Calculated properties

wurtzite BeTe
functional: AM05
volume: 22.2 Å³ per atom

CrVO4-type TiSiO<sub>4</sub>
functional: SevenNet-0 (machine-learned potential)
energy relative to the F-43m structure: 128.7 meV/atom

WMoN<sub>2</sub> in P3m1, trigonal, +1.5% biaxial strain in the (0001) plane
functional: LDA
density of states within about 0.2 eV of the Fermi level: 0.349 states/eV per atom
mean in-plane stress, positive in tension: 11.21 GPa

Ni4AgZn5 in P4/mmm
functional: r²SCAN
volume: 12.4 Å³ per atom

AuTlSeTe in P3m1, trigonal, at 2 GPa
functional: PBE
mean Fermi velocity: 2.670 10⁵ m/s

Pb3SiS8 in R-3m, +1.6% biaxial strain in the (0001) plane
functional: PBEsol
remark: doubtful: it includes the strain energy of another functional's geometry
energy relative to the unstrained cell: -1.949 meV/atom

HfTa<sub>2</sub>Nb<sub>3</sub>C<sub>6</sub> in Cm, monoclinic, -1.5% biaxial strain in the (100) plane
functional: PBE
density of states within about 0.4 eV of the Fermi level: 0.316 states/eV per atom

HfZrO<sub>4</sub> in I-4m2, tetragonal
functional: PBEsol
calculated band gap: 4.02 eV

ScNbC<sub>2</sub> in P4/mmm, tetragonal
functional: PBEsol
lattice constant a: 3.192 Å
lattice constant c: 4.464 Å
density: 5.909 g/cm³
mean distance to the nearest neighbour: 2.232 Å

α-SnCN2H5I3 in Amm2, +1.5% uniaxial strain along [010]
functional: mBJ
electron effective mass: 0.26 electron masses

Ga<sub>3</sub>AlO<sub>6</sub> in Cm, monoclinic, -1.5% biaxial strain in the (010) plane
functional: PBEsol
energy relative to the unstrained cell: 5.622 meV/atom
mean in-plane stress, positive in tension: -5.546 GPa

K<sub>2</sub>Al<sub>2</sub>SO<sub>3</sub> in R-3m, rhombohedral
functional: SevenNet-0 (machine-learned potential)
lowest optical phonon at the zone centre (negative if imaginary): -171.8 cm⁻¹

Sn3ZnO4 in Cmmm
functional: LDA
calculated band gap: 0.00 eV

CdSnAsBi in R3m, rhombohedral, on the lattice of CdSnSbBi
functional: PW91
remark: doubtful
density of states within about 0.2 eV of the Fermi level: 0.086 states/eV per atom

GePbCSn in P-4m2, tetragonal, -0.8% biaxial strain in the (001) plane
functional: PBE+D3(BJ)
mean in-plane stress, positive in tension: -0.626 GPa

Pb3ZrTi2O9 in Pmm2, +2% biaxial strain in the (001) plane
functional: r²SCAN
volume: 13.7 Å³ per atom